Calculated properties

formula  system  functional  remark  result
RP Sr5Hf4O13  zero stress, Cmc2_1, axes of the ideal Ruddlesden-Popper cell with a ≤ b, single-domain, 0 K, clamped strain  DFT-LDA  not checked against measurements  permittivity between fields of ±1 MV/cm (along b) 26.6; polarization induced by 1 MV/cm (along b, in the stiffer sense) 2.26 μC/cm²; energy density stored at 1 MV/cm (along b, in the stiffer sense) 1.13 J/cm³; polarization induced by 1 MV/cm (along b, in the softer sense) 2.28 μC/cm²; energy density stored at 1 MV/cm (along b, in the softer sense) 1.14 J/cm³
superlattice of alternating (001) layers of anatase TiO2 and HfO2  2+1 cation planes per period, relaxed, C2/c, ideal anatase axes a ≤ b, single-domain at 0 K, no strain relaxation under field  DFT-LDA  the same calculation in r2SCAN+rVV10 missed its lab check  permittivity between fields of ±1 MV/cm (normal to the layers) 20.1; polarization induced by 1 MV/cm (normal to the layers) 1.69 μC/cm²; energy density stored at 1 MV/cm (normal to the layers) 0.84 J/cm³
anatase-phase TiO2 in which 1 Sc and 1 Sb replace Ti atoms in a cell of 16 formula units  lowest-energy ordering found, zero-stress cell, space group Pm, a and b of the ideal anatase cell chosen so that a ≤ b, single domain at 0 K under fixed strain  DFT (PBEsol)  the same calculation in r2SCAN+rVV10 missed its lab check; the cell is polar, so this may be a frozen ferroelectric's response  permittivity between fields of ±1 MV/cm (along a) 68.2; polarization induced by 1 MV/cm (along a) 5.95 μC/cm²; energy density stored at 1 MV/cm (along a) 2.75 J/cm³
SrZrO3 perovskite (2 N_O + 1 O vacancy per 8 f.u.)  most stable configuration found, fully relaxed, P1 symmetry, pseudocubic a ≤ b ≤ c, clamped single-domain values at 0 K  DFT-LDA  not checked against measurements; the cell is polar, so this may be a frozen ferroelectric's response  permittivity between fields of ±1 MV/cm (along b) 34.0; polarization induced by 1 MV/cm (along b, in the stiffer sense) 2.91 μC/cm²; energy density stored at 1 MV/cm (along b, in the stiffer sense) 1.45 J/cm³; polarization induced by 1 MV/cm (along b, in the softer sense) 2.94 μC/cm²; energy density stored at 1 MV/cm (along b, in the softer sense) 1.47 J/cm³
(110)-oriented BaTiO3/BaSnO3 perovskite superlattice  3 and 1 cation planes in turn, stress-free, space group Pmm2, pseudocubic axes a ≤ b, single domain at 0 K and fixed strain  DFT (PBEsol)  the same calculation in r2SCAN+rVV10 missed its lab check; the cell is polar, so this may be a frozen ferroelectric's response  permittivity between fields of ±1 MV/cm (normal to the layers) 70.8; polarization induced by 1 MV/cm (normal to the layers) 6.18 μC/cm²; energy density stored at 1 MV/cm (normal to the layers) 3.04 J/cm³
neodymium-doped TiO2 anatase with interstitial hydrogen (1 Nd in place of Ti and 1 H_int in 16 formula units)  lowest-energy ordering found, zero-stress cell, space group Pm, a and b of the ideal anatase cell chosen so that a ≤ b, single domain at 0 K under fixed strain  DFT (PBEsol)  the same calculation in r2SCAN+rVV10 missed its lab check  permittivity between fields of ±1 MV/cm (along b) 56.1; polarization induced by 1 MV/cm (along b) 4.88 μC/cm²; energy density stored at 1 MV/cm (along b) 2.40 J/cm³
perovskite BaTiO3 with 1 Y for Ti and 1 interstitial H in 8 formula units  lowest arrangement found, stress-free, space group P1, pseudocubic axes a ≤ b ≤ c, single domain at 0 K and fixed strain  DFT-LDA  the same calculation in r2SCAN+rVV10 missed its lab check; the field probably drives it into or near another form; the cell is polar, so this may be a frozen ferroelectric's response  permittivity between fields of ±1 MV/cm (along a) 129; polarization induced by 1 MV/cm (along a, in the stiffer sense) 4.92 μC/cm²; energy density stored at 1 MV/cm (along a, in the stiffer sense) 2.26 J/cm³; polarization induced by 1 MV/cm (along a, in the softer sense) 17.68 μC/cm²; energy density stored at 1 MV/cm (along a, in the softer sense) 8.32 J/cm³
superlattice of alternating (100) layers of anatase TiO2 and SnO2  3 and 1 cation planes in turn, stress-free, space group Pmma, the ideal anatase cell's axes, single domain at 0 K and fixed strain  r2SCAN+rVV10 with PBEsol's Born charges and ε∞  this method missed its lab check  permittivity between fields of ±1 MV/cm (normal to the layers) 53.9; polarization induced by 1 MV/cm (normal to the layers) 4.68 μC/cm²; energy density stored at 1 MV/cm (normal to the layers) 2.31 J/cm³
perovskite CaTiO3 supercell of 8 formula units with 1 Ti replaced by Sc and another 1 by Ta  most stable configuration found, fully relaxed, P1 symmetry, pseudocubic a ≤ b ≤ c, clamped single-domain values at 0 K  r2SCAN+rVV10 with PBEsol's Born charges and ε∞  this method missed its lab check; functionals disagree on how polar it is; the cell is polar, so this may be a frozen ferroelectric's response; r2SCAN+rVV10 overestimates undoped CaTiO3's permittivity  permittivity between fields of ±1 MV/cm (along a) 130; polarization induced by 1 MV/cm (along a, in the stiffer sense) 8.33 μC/cm²; energy density stored at 1 MV/cm (along a, in the stiffer sense) 3.76 J/cm³; polarization induced by 1 MV/cm (along a, in the softer sense) 14.51 μC/cm²; energy density stored at 1 MV/cm (along a, in the softer sense) 5.44 J/cm³
perovskite SrHfO3 with 6 Sn for Hf in 8 formula units  one quasi-random cell, stress-free, space group P-1, pseudocubic axes a ≤ b ≤ c, single domain at 0 K and fixed strain  r2SCAN+rVV10 with PBEsol's Born charges and ε∞  not checked against measurements  permittivity between fields of ±1 MV/cm (along a) 17.9; polarization induced by 1 MV/cm (along a) 1.50 μC/cm²; energy density stored at 1 MV/cm (along a) 0.74 J/cm³
rock-salt MgO with 1 Al for Mg and 1 N for O in 16 formula units  lowest arrangement found, stress-free, space group I4mm, pseudocubic axes a ≤ b ≤ c, single domain at 0 K and fixed strain  r2SCAN+rVV10 with PBEsol's Born charges and ε∞  not checked against measurements; r2SCAN+rVV10 misses the rise in permittivity seen in real (Be,Mg)O films  permittivity between fields of ±1 MV/cm (along c) 10.8; polarization induced by 1 MV/cm (along c) 0.87 μC/cm²; energy density stored at 1 MV/cm (along c) 0.44 J/cm³
Sn-alloyed BaZrO3 perovskite with 2 Sn on the Zr sublattice per 8 formula units  one quasi-random cell, stress-free, space group Cmcm, pseudocubic axes a ≤ b ≤ c, single domain at 0 K and fixed strain  DFT-LDA  not checked against measurements  permittivity between fields of ±1 MV/cm (along c) 39.5; polarization induced by 1 MV/cm (along c) 3.41 μC/cm²; energy density stored at 1 MV/cm (along c) 1.69 J/cm³
rutile TiO2 with 1 Ti replaced by B and 1 O by F in a supercell of 16 formula units  lowest-energy configuration found, relaxed to zero stress, space group P1, ideal rutile axes with a ≤ b, single domain at 0 K and constant strain  DFT (PBEsol)  the same calculation in r2SCAN+rVV10 missed its lab check; the rutile cell can't hold a distortion that may lower it; the cell is polar, so this may be a frozen ferroelectric's response; undoped rutile TiO2 comes out much too soft  permittivity between fields of ±1 MV/cm (along c) 194; polarization induced by 1 MV/cm (along c, in the stiffer sense) 16.22 μC/cm²; energy density stored at 1 MV/cm (along c, in the stiffer sense) 7.40 J/cm³; polarization induced by 1 MV/cm (along c, in the softer sense) 17.87 μC/cm²; energy density stored at 1 MV/cm (along c, in the softer sense) 7.99 J/cm³
perovskite BaZrO3 with 1 Bi for Ba and 1 K for Ba in 8 formula units  lowest arrangement found, stress-free, space group Pm, pseudocubic axes a ≤ b ≤ c, single domain at 0 K and fixed strain  DFT (PBEsol)  not checked against measurements; the cell is polar, so this may be a frozen ferroelectric's response  permittivity between fields of ±1 MV/cm (along a) 45.7; polarization induced by 1 MV/cm (along a) 3.95 μC/cm²; energy density stored at 1 MV/cm (along a) 1.98 J/cm³
SrZrO3 (perovskite, 8 f.u. cell, 1 Y in place of Zr, 1 F in place of O)  most stable configuration found, fully relaxed, P1 symmetry, pseudocubic a ≤ b ≤ c, clamped single-domain values at 0 K  DFT (PBEsol)  not checked against measurements; the cell is polar, so this may be a frozen ferroelectric's response  permittivity between fields of ±1 MV/cm (along a) 39.5; polarization induced by 1 MV/cm (along a, in the stiffer sense) 3.40 μC/cm²; energy density stored at 1 MV/cm (along a, in the stiffer sense) 1.69 J/cm³; polarization induced by 1 MV/cm (along a, in the softer sense) 3.41 μC/cm²; energy density stored at 1 MV/cm (along a, in the softer sense) 1.70 J/cm³
a (001) superlattice of anatase TiO2 and ZrO2  5 and 1 cation planes in turn, stress-free, space group C2, the ideal anatase cell's axes a ≤ b, single domain at 0 K and fixed strain  DFT (PBEsol)  the same calculation in r2SCAN+rVV10 missed its lab check; functionals disagree on whether it's polar; the cell is polar, so this may be a frozen ferroelectric's response  permittivity between fields of ±1 MV/cm (normal to the layers) 26.3; polarization induced by 1 MV/cm (normal to the layers) 2.24 μC/cm²; energy density stored at 1 MV/cm (normal to the layers) 1.12 J/cm³